Simulation summary

MnCoP (Pnma) was studied in PBEsol, where its electronic DOS in a window of about ±0.4 eV centered on the Fermi energy equals 0.538 states/eV per atom, its spin polarisation near the Fermi level equals -14.76 % and its maximum atom-resolved spin moment equals 2.476 μB.
AsMgNa (No. 129) was studied in PBEsol, where its calculated smallest direct gap equals 0.999 eV.